When a (100)-oriented surface of monoclinic Tl₂Hg₃S₄ (space group No. 15) (outermost layer TlS, subsurface S, from the bulk band edges) is calculated with r2SCAN+rVV10, the ionization potential is 5.56 eV.
When the As_Rh + Rh_As antisite pair in γ-SrRh₂As₂ (charge: 0) is calculated with r²SCAN, the defect formation energy E_form of a closely spaced antisite pair is 1.44 eV.
When a (001)-oriented surface of tetragonal ordered GaSb₀.₇₅As₀.₂₅ (space group No. 121) (outermost layer half a plane of Sb, subsurface 2 Ga, from the bulk band edges) is calculated with r2SCAN+rVV10, the electron affinity is 4.30 eV.
We ran r²SCAN on a (101̄0)-oriented surface of trigonal BiTiTaO₆ (space group No. 163) (outermost layer Ti (out of TiTa), subsurface half a plane of O, half a plane of O, Ta (out of TiTa) and Bi₂O₄) and found that its out-of-plane displacement of outer titanium atoms (positive away from the slab centre) is -0.30 Å.
When the (110) surface of SmPt4In (space group F-43m) (ending in half a plane of Pt over SmPt2In) is calculated with r²SCAN, the WF is 4.15 eV.
We ran r2SCAN+rVV10 with HSE06 band edges on Si on Al's site in GaAlSb2 (space group I-42d) (in the growth that favours it most) and found that its defect formation energy at mid-gap is 0.89 eV.
We ran r2SCAN+rVV10 on a (111̄)-oriented surface of monoclinic Rb₂GeS₃ (space group No. 12) (outermost layer Rb, subsurface S) and found that its out-of-plane displacement of outer rubidium atoms (positive away from the slab centre) is -0.23 Å.
We ran r²SCAN on a (001)-oriented surface of tetragonal La₅Zn₂Sn (space group No. 140) (outermost layer half a plane of Sn, subsurface 2 La) and found that its WF is 3.39 eV.